When hydrogen interstitial (H_i) in a-In-Ga-Zn-O with In:Ga:Zn = 10:1:1 (number of atoms: 177, sample index: 7) is calculated with HISS + transition-state theory with r2SCAN prefactors (remark: a learned potential made the glass; the activation energy is too high, to judge by measurements), the log10 of the defect's diffusivity in cm²/s (charge +1, at 100 °C) is -19.6, the log10 of the defect's diffusivity in cm²/s (charge +1, at 200 °C) is -15.7, the log10 of the defect's diffusivity in cm²/s (charge +1, at 300 °C) is -13.1 and the log10 of the defect's diffusivity in cm²/s (charge +1, at 400 °C) is -11.3.
We ran DD-PBE0 + transition-state theory with r2SCAN prefactors on H_i defect in amorphous In-Ge oxide, cation ratio In:Ge = 5:1 (average of all samples) (remark: a learned potential made the glass; the activation energy is too high, to judge by measurements on In-Ga-Zn oxides) and found that its log10 of the defect's diffusivity in cm²/s (charge +1, at 100 °C) is -16.8, its log10 of the defect's diffusivity in cm²/s (charge +1, at 200 °C) is -13.6, its log10 of the defect's diffusivity in cm²/s (charge +1, at 300 °C) is -11.6 and its log10 of the defect's diffusivity in cm²/s (charge +1, at 400 °C) is -10.1.
When hydrogen interstitial (H_i) in a-In-Sn-Zn-O with In:Sn:Zn = 4:1:1 (number of atoms: 150, sample index: 3) is calculated with HSE06 + transition-state theory with r2SCAN prefactors (remark: a learned potential made the glass; the activation energy is too high, to judge by measurements on In-Ga-Zn oxides), the log10 of the defect's diffusivity in cm²/s (charge +1, at 100 °C) is -17.6, the log10 of the defect's diffusivity in cm²/s (charge +1, at 200 °C) is -14.0, the log10 of the defect's diffusivity in cm²/s (charge +1, at 300 °C) is -11.7 and the log10 of the defect's diffusivity in cm²/s (charge +1, at 400 °C) is -10.1.
When hydrogen interstitial (H_i) in a-In-Hf-Zn-O with In:Hf:Zn = 3:1:2 (number of atoms: 145, sample index: 5) is calculated with DD-PBE0 + transition-state theory with r2SCAN prefactors (remark: a learned potential made the glass; the activation energy is too high, to judge by measurements on In-Ga-Zn oxides), the log10 of the defect's diffusivity in cm²/s (charge +1, at 100 °C) is -18.5, the log10 of the defect's diffusivity in cm²/s (charge +1, at 200 °C) is -15.0, the log10 of the defect's diffusivity in cm²/s (charge +1, at 300 °C) is -12.7 and the log10 of the defect's diffusivity in cm²/s (charge +1, at 400 °C) is -11.1.